formula & system & theory & remark & ³¹P isotropic hyperfine interaction a$_{iso}$ [MHz] & b(³¹P) (A∥ = a + 2b) [MHz] \\
\hline
gallium phosphide & Ga-site Cd next to P-site O, charge -1, spin 1/2, about C3v symmetry, nucleus: P with 4 Ga at 2.36 to 2.40 Å, 2.4 Å from the atom with the most spin, mean of 6 alike & hybrid DFT (HSE06) & this charge is never the stable one; probably depends on the cell's size; the isotropic part lacks core polarization & 55.8 & 4.61 \\
indium phosphide & P on the In site next to In-site Si, charge +2, spin 1/2, about Cs symmetry, nucleus: P with 1 Si at 2.29 Å and 3 In at 2.62 Å, 3.78 Å from the atom with the most spin & r2SCAN on HSE06 geometries & the isotropic part lacks core polarization & 72.9 & 9.57 \\